Computed values

| Crystal | Case | Functional | Remark | Onset energy of the oxygen K-edge NEXAFS spectrum at the 0.25 Mb level [eV] | Spectral centroid E_c of the oxygen K-edge absorption in the range 528 to 548 eV [eV] | Oxygen K-edge absorption peak energy (1st of 4 peaks) [eV] | O K-edge XAS peak position (peak 2 of 4) [eV] | Oxygen K-edge NEXAFS peak position (3rd peak out of 4) [eV] | Photon energy of the 4th of 4 absorption maxima at the oxygen K edge [eV] |
|---|---|---|---|---|---|---|---|---|---|
| amorphous InGaZnO4 cooled from the melt at 3 K/ps | O atom (of a hydroxyl; neighbours Zn at 1.90 Å (which has 4 O), Zn at 1.95 Å (4 O), Zn at 2.03 Å (5 O); H at 1.032 Å; 1.03 Å from the defect) at interstitial H (charge +1; as a hydroxyl; nearest metals Zn at 2.3 Å, Zn at 2.4 Å, Zn at 2.5 Å, Ga at 2.6 Å and In at 2.9 Å), spectrum broadened by 1 eV, photon energies calibrated using the experimental ZnO peak | r2SCAN with a full core hole | such values missed their lab check; a learned potential made the glass; includes a lasting rearrangement of the glass | 533.58 | 540.03 | 538.0 | 540.2 | 541.5 | 545.7 |